Computed values

At the PBEsol + Landauer transport level, the Mo2N (fcc metal with ordered N in half of its octahedral holes)(001) / fcc Ir(111) junction (stack order bottom → top, 6:17 coincidence-lattice match, strained by at most 1.6%, twist angle 4° between consecutive crystals' close-packed rows) (remark: the same calculation in r2SCAN missed its lab check on sharp joins of pure metals; an idealized interface; may not be converged; a lower structure may exist) shows a resistance-area product of 2.20 fΩ m², an average reflected fraction of electrons incident from the lower Mo2N crystal of 56.4 %, an average reflection probability R for electrons incident from the upper Ir side of 83.5 % and a Landauer G/A of 0.3177 ×10¹⁵ S/m².

At the PBEsol + Landauer transport level, the Σ21 (4-21)[11-2] symmetric tilt grain boundary in CsCl-type RhAl (remark: the same calculation in r2SCAN missed its lab check on pure metals' clean boundaries) shows a resistance-area product of 3.73 fΩ m², an average electron reflection coefficient of 62.3 % and a Landauer G/A of 0.1670 ×10¹⁵ S/m².